Computed values

[r²SCAN+SOC] Sc-Ta-Ir compound ScTaIr2 (Pm): density of states within about 0.2 eV of the Fermi energy = 0.507 states/eV per atom, Fermi velocity averaged over the Fermi surface = 4.554 10⁵ m/s
[hybrid DFT (HSE06)] Rh4Ni (I4/m): density of states within about 0.2 eV of the Fermi energy = 1.004 states/eV per atom, GH = 105.5 GPa, aggregate Young's modulus Y (VRH) = 280.6 GPa, stiffness matrix element C11 = 372.0 GPa, stiffness matrix element C12 = 236.2 GPa, stiffness matrix element C13 = 227.1 GPa
[DFT (r2SCAN)] TiNb3Mo2C3 (titanium niobium molybdenum carbide) (P3m1): density of states within about 0.2 eV of the Fermi energy = 0.509 states/eV per atom
[HSE03+SOC] LaIrGe (lanthanum iridium germanide) (P63/mmc): density of states within about 0.2 eV of the Fermi energy = 0.727 states/eV per atom
[OFR2] V2GaC (vanadium gallium carbide) (R3m): density of states within about 0.2 eV of the Fermi energy = 0.539 states/eV per atom, Fermi velocity averaged over the Fermi surface = 3.177 10⁵ m/s
[WC] Mg-Ir-Cu compound Mg6IrCu2 (P-3m1): density of states within about 0.2 eV of the Fermi energy = 0.378 states/eV per atom
[DFT (PBEsol)] Hf2InC MAX phase (P63/mmc): density of states within about 0.2 eV of the Fermi energy = 0.242 states/eV per atom
[LDA+SOC] D022 TaNi3, -1.2% biaxial strain in the (001) plane: density of states within about 0.2 eV of the Fermi energy = 0.365 states/eV per atom, Fermi velocity averaged over the Fermi surface = 4.405 10⁵ m/s
[r²SCAN+D3(BJ)] HfZrSe3Te (P3m1): density of states within about 0.2 eV of the Fermi energy = 0.150 states/eV per atom
[hybrid DFT (HSE06)] HfMoTi2Si4 (hafnium molybdenum titanium silicide) (Pm): density of states within about 0.2 eV of the Fermi energy = 0.357 states/eV per atom
[optB88-vdW] SnPtS2Te2 (P3m1), -1% biaxial strain in the (0001) plane: density of states within about 0.2 eV of the Fermi energy = 0.265 states/eV per atom
[DFT (r2SCAN)] Ba-Pd-Cu-Al compound BaPdCuAl (R3m): density of states within about 0.2 eV of the Fermi energy = 0.554 states/eV per atom, Fermi velocity averaged over the Fermi surface = 5.318 10⁵ m/s, direction-averaged Drude plasma frequency = 4.758 eV, bare in-plane plasma frequency ωp,ab = 5.608 eV, c-axis unscreened plasma energy = 2.242 eV, direction-averaged ρλ = 15.40 10⁻¹⁶ Ω m²
[HISS] In3Te4 (indium telluride) (R-3m): density of states within about 0.2 eV of the Fermi energy = 0.191 states/eV per atom
[DFT (PBEsol)] CaZnSi2 (calcium zinc silicide) (R-3m), on the lattice of CaZnGa2: density of states within about 0.2 eV of the Fermi energy = 0.399 states/eV per atom, Fermi velocity averaged over the Fermi surface = 6.771 10⁵ m/s, direction-averaged Drude plasma frequency = 6.145 eV, bare in-plane plasma frequency ωp,ab = 7.153 eV, c-axis unscreened plasma energy = 3.313 eV, direction-averaged ρλ = 11.67 10⁻¹⁶ Ω m²
[DFT (r2SCAN)] Rh-Ag compound RhAg (P-3m1), on the lattice of RhPd: density of states within about 0.2 eV of the Fermi energy = 0.989 states/eV per atom, Fermi velocity averaged over the Fermi surface = 3.711 10⁵ m/s, direction-averaged Drude plasma frequency = 6.208 eV, bare in-plane plasma frequency ωp,ab = 6.544 eV, c-axis unscreened plasma energy = 5.472 eV, direction-averaged ρλ = 7.968 10⁻¹⁶ Ω m²
[DFT (r2SCAN)] Ti2ZrMoN4 (P-6m2): density of states within about 0.2 eV of the Fermi energy = 0.736 states/eV per atom
[hybrid DFT (HSE06)] Ta2NbGe6 (C222): density of states within about 0.2 eV of the Fermi energy = 0.332 states/eV per atom
[DFT (r2SCAN)] W-Al compound WAl3 (P4/mmm) (remark: doubtful): density of states within about 0.2 eV of the Fermi energy = 0.450 states/eV per atom, Fermi velocity averaged over the Fermi surface = 6.113 10⁵ m/s
[hybrid DFT (HSE06)] Sr-La-Cu compound SrLa2Cu (P4mm): density of states within about 0.2 eV of the Fermi energy = 0.961 states/eV per atom, Fermi velocity averaged over the Fermi surface = 2.794 10⁵ m/s
[DFT (LDA)] YCu3P (yttrium copper phosphide) (I4mm), on the lattice of YRh3P: density of states within about 0.2 eV of the Fermi energy = 0.390 states/eV per atom
[hybrid DFT (HSE06)] Mg4Sc4ZnCu (Cmmm): density of states within about 0.2 eV of the Fermi energy = 0.558 states/eV per atom
[TPSS] CuSiAsSe (R3m), on the lattice of CuSiAsS: density of states within about 0.2 eV of the Fermi energy = 0.102 states/eV per atom
[DFT (r2SCAN)] Sc-Pb compound ScPb (Cmcm): density of states within about 0.2 eV of the Fermi energy = 0.581 states/eV per atom, Fermi velocity averaged over the Fermi surface = 4.612 10⁵ m/s
[LAK] Ti4NiPd (Cmmm), on the lattice of Ti4PdAu: density of states within about 0.2 eV of the Fermi energy = 0.801 states/eV per atom